Calculated properties

According to rev-vdW-DF2, tetragonal LaOBr (space group P4/nmm) has a density of 6.13 g/cm³ and an energy above competing phases of -167 meV/atom. When it is measured, the density is 6.11 g/cm³ (PbFCl type, X-ray density from lattice constants, X-ray diffraction).
At the r2SCAN+rVV10 level, Sn5Te4S (space group R3m) shows a density of 6.27 g/cm³, an energy above competing phases of 29 meV/atom and a cohesive energy of 3.34 eV/atom.
At the DFT-r2SCAN level, orthorhombic TiSe (space group Pnma) shows a density of 5.98 g/cm³, an energy above competing phases of 13 meV/atom, a cohesive energy of 4.87 eV/atom and a states at Fermi level of 0.24 per eV per atom.
At the DFT-r2SCAN level, orthorhombic Ba3Pd4As4 (space group Pmmm) shows a density of 7.28 g/cm³, an energy above competing phases of 0 meV/atom, a cohesive energy of 4.06 eV/atom and a states at Fermi level of 0.31 per eV per atom.
According to DFT-r2SCAN, MgPtO3 (space group R-3) has a density of 8.25 g/cm³, an energy above competing phases of 18 meV/atom and a cohesive energy of 4.76 eV/atom.
At the DFT-r2SCAN level, orthorhombic BiMg2VO6 (space group Pnma) shows a density of 5.09 g/cm³, an energy above competing phases of 4 meV/atom and a cohesive energy of 5.22 eV/atom. In the lab, BiMg2VO6 (Cmcm) shows a density of 5.093 g/cm³ (single crystal, calculated from X-ray cell, single-crystal X-ray diffraction).
At the r2SCAN+rVV10 level, tetragonal Ga4GeSb2Se (space group I-42m) shows a density of 5.39 g/cm³, an energy above competing phases of 27 meV/atom and a cohesive energy of 3.31 eV/atom.
At the DFT-r2SCAN level, Pd5Te2 (space group C2/m) shows a density of 10.67 g/cm³, an energy above competing phases of 32 meV/atom, a cohesive energy of 3.85 eV/atom and a states at Fermi level of 0.53 per eV per atom.
According to DFT-r2SCAN, monoclinic La5Hg2 (space group C2/c) has a density of 7.96 g/cm³, an energy above competing phases of 29 meV/atom, a cohesive energy of 3.28 eV/atom and a states at Fermi level of 0.99 per eV per atom.
At the DFT-r2SCAN level, trigonal Y3BiSe2 (space group P-3m1) shows a density of 6.67 g/cm³, an energy above competing phases of 23 meV/atom, a cohesive energy of 4.98 eV/atom and a states at Fermi level of 0.39 per eV per atom.
According to r2SCAN+rVV10, ScIn3S6 (space group R3) has a density of 4.43 g/cm³, an energy above competing phases of 29 meV/atom and a cohesive energy of 4.17 eV/atom.
At the DFT-r2SCAN level, orthorhombic Ti4GaC2 (space group Cmcm) shows a density of 5.21 g/cm³, an energy above competing phases of 36 meV/atom, a cohesive energy of 6.06 eV/atom and a states at Fermi level of 0.50 per eV per atom.
At the DFT-r2SCAN level, monoclinic Cd2Zn2TeSe3 (space group C2) shows a density of 5.53 g/cm³, an energy above competing phases of 27 meV/atom and a cohesive energy of 2.60 eV/atom.
According to HSE06+D3, rhombohedral Bi3GaTe6 (space group R3m) has a density of 7.96 g/cm³ and an energy above competing phases of 55 meV/atom.
At the DFT-r2SCAN level, barytocalcite BaCa(CO3)2 shows a density of 3.70 g/cm³, an energy above competing phases of -3 meV/atom and a cohesive energy of 6.06 eV/atom. As measured, it has a density of 3.71 g/cm³ (barytocalcite).
At the DFT-r2SCAN level, orthorhombic Sr2IrGa (space group Amm2) shows a density of 6.40 g/cm³, an energy above competing phases of 54 meV/atom, a cohesive energy of 3.84 eV/atom and a states at Fermi level of 0.39 per eV per atom.
According to DFT-r2SCAN, SmAg2Ge2 (space group I4/mmm) has a density of 8.51 g/cm³, an energy above competing phases of -1 meV/atom and a states at Fermi level of 0.20 per eV per atom.
At the DFT-PBEsol level, CoGe2 (space group Cmce) shows a density of 8.07 g/cm³, an energy above competing phases of -8 meV/atom and a states at Fermi level of 0.37 per eV per atom. When CoGe2 (face-centered orthorhombic) is measured, the density is 7.5 g/cm³.
At the DFT-r2SCAN level, orthorhombic CaNiGe2 (space group Cmcm) shows a density of 5.57 g/cm³, an energy above competing phases of -12 meV/atom, a cohesive energy of 4.19 eV/atom and a states at Fermi level of 0.42 per eV per atom.
According to DFT-r2SCAN, NaBa2O (space group Cmme) has a density of 2.87 g/cm³, an energy above competing phases of -32 meV/atom, a cohesive energy of 3.42 eV/atom and a states at Fermi level of 0.50 per eV per atom.
According to DFT-r2SCAN, hexagonal Sr4Pd5As3 (space group P-6m2) has a density of 6.46 g/cm³, an energy above competing phases of 46 meV/atom, a cohesive energy of 3.96 eV/atom and a states at Fermi level of 0.48 per eV per atom.
According to r2SCAN+U, MgMnF5 (space group P-1) has a density of 3.33 g/cm³ and an energy above competing phases of 34 meV/atom.
At the r2SCAN+rVV10 level, tetragonal Ho2Mg (space group I4/mmm) shows a density of 6.92 g/cm³ and a states at Fermi level of 0.84 per eV per atom.
At the DFT-r2SCAN level, SmMgAl4 (space group F-43m) shows a density of 3.93 g/cm³, an energy above competing phases of 81 meV/atom and a states at Fermi level of 0.87 per eV per atom.
At the DFT-r2SCAN level, tetragonal Zn2TlSb2 (space group I4cm) shows a density of 7.30 g/cm³, an energy above competing phases of 36 meV/atom, a cohesive energy of 2.06 eV/atom and a states at Fermi level of 0.503 per eV per atom.
At the r2SCAN+rVV10 level, orthorhombic PbGeS2 (space group Pmc21) shows a density of 6.17 g/cm³, an energy above competing phases of 37 meV/atom and a cohesive energy of 3.81 eV/atom.
According to DFT-r2SCAN, Mg3NiO4 (space group Pm-3m) has a density of 4.42 g/cm³, an energy above competing phases of -10 meV/atom and a cohesive energy of 5.19 eV/atom.
At the DFT-r2SCAN level, orthorhombic CuGa3P2Se2 (space group Fmm2) shows a density of 4.86 g/cm³, an energy above competing phases of 22 meV/atom and a cohesive energy of 3.56 eV/atom.
At the DFT-PBEsol level, half-Heusler MgNiSb (space group F-43m) shows a density of 6.27 g/cm³, an energy above competing phases of -47 meV/atom and a states at Fermi level of 0.48 per eV per atom.
At the r2SCAN+rVV10 level, monoclinic In2Sb2C4N2H16S7 (space group C2/c) shows a density of 2.80 g/cm³, an energy above competing phases of 39 meV/atom and a cohesive energy of 3.67 eV/atom.
At the DFT-r2SCAN level, cubic Sr3Rh4Si4 (space group I-43m) shows a density of 6.04 g/cm³, an energy above competing phases of 42 meV/atom, a cohesive energy of 5.02 eV/atom and a states at Fermi level of 0.39 per eV per atom.
At the DFT-r2SCAN level, tetragonal TaNb4C5 (space group I4/m) shows a density of 9.06 g/cm³, an energy above competing phases of 12 meV/atom, a cohesive energy of 7.82 eV/atom and a states at Fermi level of 0.34 per eV per atom.